Simulation summary

Calculations on intermetallic Y3ScIr4 (1 1 0) (space group P4/mmm) (thickness t = 9.3 Å) with GGA-PBEsol yield a N(E) within ~0.2 eV of EF of 0.756 states/eV per atom.